DFT results

Q: What does DFT-r2SCAN give for an O atom (bonded to 1 Ga and 2 Zn; 2.49 Å from the defect) at interstitial H (charge +1; as a hydroxyl; nearest metals Zn at 2.4 Å, In at 2.7 Å, Ga at 2.8 Å, In at 2.8 Å and Zn at 3.0 Å) in amorphous oxide with a metal composition of In:Ga:Zn = 5:1:3 (remark: such values missed their lab check; a learned potential made the glass)?
A: The C_Q(¹⁷O) is 4.54 MHz and the electric field gradient asymmetry parameter is 0.60.